We ran r2SCAN+rVV10 on the band of the bend of OH bonded to Si (mixed with the Si-O stretch of OH bonded to Si; motion of the slab's own bonds; the lower in wavenumber of 2 such; one mode per cell) at the reacting site after the step O-H* + Si(nPr)(OMe)3 → O-Si(OMe)3* + C3H8 on amorphous SiO₂ with 4.1 OH/nm² (1.5 nm² cell) (remark: not checked against measurements; one small patch, and a learned potential made the glass; the product may have lower forms) and found that its infrared intensity I⊥ (per cell, field perpendicular to the surface plane) is 16 km/mol.
We ran DFT (PBEsol) on the band of the antisymmetric N-H stretch of NH2 bonded to Hf (2 modes per cell) at the reacting site after the step N-Hf(NH2)(NMe2)2* + NH3 → N-Hf(NH2)2(NMe2)* + HNMe2 (earlier: Hf(NMe2)4 binds at N-H and loses NMe2 as HNMe2, then NH3 replaces the grafted group's NMe2 with NH2, releasing HNMe2) on β-Si₃N₄(0001) functionalized with NH₂ at 6.0/nm² and NH at 6.0/nm² (1.5 nm² cell) (remark: not checked against measurements; another conformer than in r2SCAN+rVV10; the product may have lower forms) and found that its infrared intensity I⊥ (per cell, field perpendicular to the surface plane) is 1.5 km/mol.
We ran r2SCAN+rVV10 on the band of the Si-Si stretch of SiH bonded to two Cl and Si (mixed with the motion of the slab's own bonds; symmetric Si-Cl stretch of Cl bonded to Si; one mode per cell) at the reacting site after the step SiHCl3(g) → SiHCl2* + Cl* (at the two atoms of one dimer (bare Si and bare Si)) on otherwise Cl-covered Si(001)-2×1 (2.4 nm² cell) (remark: not checked against measurements; the product may have lower forms; less sure, as it couples to atoms that were held) and found that its infrared intensity I⊥ (per cell, field perpendicular to the surface plane) is 1.7 km/mol.
When the band of the umbrella of CH3 bonded to C (mixed with the scissor of CH2 bonded to C and two Ru; 2 modes per cell) at the reacting site after the step ZnEt2 → ZnEt* + Et* on Ru(0001) with a (2×2) O adlayer at quarter-monolayer coverage in hcp hollows (1.0 nm² cell) is calculated with r2SCAN+rVV10 (remark: not checked against measurements; the product may have lower forms), the infrared intensity I⊥ (per cell, field perpendicular to the surface plane) is 2.8 km/mol.
We ran r2SCAN+rVV10 on the band of the symmetric Mo-O stretch of OH bonded to three Mo (one mode per cell) at the reacting site after the step H2O → OH* + H* (H2O dissociates at a bond to H) on O/Mo(110) (2×1), 0.5 ML in threefold hollow sites (1.1 nm² cell) (remark: not checked against measurements; the product may have lower forms) and found that its infrared intensity I⊥ (per cell, field perpendicular to the surface plane) is 3.3 km/mol.
When the band of the umbrella of CH3 bonded to Si (3 modes per cell) at the reacting site after the step SiMe3(NMe2) → SiMe3* + NMe2* on bare GaAs(110) (1.4 nm² cell) is calculated with rev-vdW-DF2 (remark: not checked against measurements; the product may have lower forms), the infrared intensity I⊥ (per cell, field perpendicular to the surface plane) is 6.7 km/mol.
When the band of the bend of OH bonded to two Hf (the 4th highest in wavenumber of 7 such; one mode per cell) at the reacting site before the step O-H* + O-Hf(OH)3* → (O)2Hf(OH)2* + H2O (earlier: HfCl4 binds at O-H and loses Cl as HCl, then H2O replaces the grafted group's Cl with OH, releasing HCl (three times)) on hydroxyl-terminated monoclinic HfO₂(-111) with 2.3 terminal and 2.3 bridged OH per nm² (1.3 nm² cell) is calculated with rev-vdW-DF2 (remark: not checked against measurements), the infrared intensity I⊥ (per cell, field perpendicular to the surface plane) is 58 km/mol.
When the band of the Si-O stretch of O bonded to two Ga and Si (one mode per cell) at the reacting site after the step SiMe3(NMe2) → SiMe3* + NMe2* on clean β-Ga₂O₃(010) surface (1.4 nm² cell) is calculated with DFT (PBEsol) (remark: not checked against measurements; the product may have lower forms; rough, from few k-points), the integrated IR absorption intensity per cell, summed over both in-plane polarisations is 71 km/mol.
When the band of the Si-H stretch of SiH3 bonded to O (the highest in wavenumber of 3 such; one mode per cell) at the reacting site after the step O-H* + SiH3(NiPr2) → O-SiH3* + HNiPr2 on amorphous InGaZnO₄ with 6.9 OH/nm² (1.2 nm² cell) is calculated with DFT (PBEsol) (remark: not checked against measurements; one small patch, and a learned potential made the glass; the product may have lower forms; rough, from few k-points), the integrated IR absorption intensity per cell, summed over both in-plane polarisations is 38 km/mol.
We ran DFT (PBEsol) on the band of the Hf-O stretch of OH bonded to Hf (mixed with the motion of the slab's own bonds; 3 modes per cell) at the reacting site before the step O-H* + O-Hf(OH)3* → (O)2Hf(OH)2* + H2O (earlier: HfCl4 binds at O-H and loses Cl as HCl, then H2O replaces the grafted group's Cl with OH, releasing HCl (three times)) on hydroxylated (0001) surface of α-Al₂O₃ at a bridging OH coverage of 15.3 nm⁻² (1.4 nm² cell) (remark: not checked against measurements; less sure, as it couples to atoms that were held; rough, from few k-points) and found that its integrated IR absorption intensity per cell, summed over both in-plane polarisations is 150 km/mol.
When the band of the rock of NH2 bonded to Hf (2 modes per cell) at the reacting site after the step N-H* + N-Hf(NH2)3* → (N)2Hf(NH2)2* + NH3 (earlier: HfCl4 binds at N-H and loses Cl as HCl, then NH3 replaces the grafted group's Cl with NH2, releasing HCl (three times)) on AlN(10-10), with one NH2 on each top Al and one H on each top N (0.9 nm² cell) is calculated with DFT (PBEsol) (remark: not checked against measurements; the product may have lower forms; less sure, as it couples to atoms that were held), the infrared intensity I⊥ (per cell, field perpendicular to the surface plane) is 0.7 km/mol.
When the band of the symmetric Ir-Si stretch of SiH bonded to three Ir (one mode per cell) at the reacting site after the step SiH3* → SiH2* + H* (earlier: SiH4 dissociates at its bond to H) on bare Ir(111) surface (1.0 nm² cell) is calculated with r2SCAN+rVV10 (remark: not checked against measurements; one H had left the Si atom beforehand, which the equation doesn't show; the product may have lower forms), the infrared intensity I⊥ (per cell, field perpendicular to the surface plane) is 6.0 km/mol.
We ran DFT (PBEsol) on the band of the rock of NH2 bonded to Ga (4 modes per cell) at the reacting site before the step N-H* + HfCl4 → N-HfCl3* + HCl on GaN(10-10) passivated with one NH₂ group on every outermost Ga and one H atom on every outermost N (1.0 nm² cell) (remark: not checked against measurements) and found that its infrared intensity I⊥ (per cell, field perpendicular to the surface plane) is 1.2 km/mol.
When the band of the bend of OH bonded to two Zr (the lower in wavenumber of 2 such; one mode per cell) at the reacting site before the step O-HfCl3* + H2O → O-HfCl2(OH)* + HCl (earlier: HfCl4 binds at O-H and loses Cl as HCl) on hydroxylated monoclinic ZrO2(-111), with 4.5 bridging OH per nm² (1.3 nm² cell) is calculated with r2SCAN+rVV10 (remark: not checked against measurements), the infrared intensity I⊥ (per cell, field perpendicular to the surface plane) is 15 km/mol.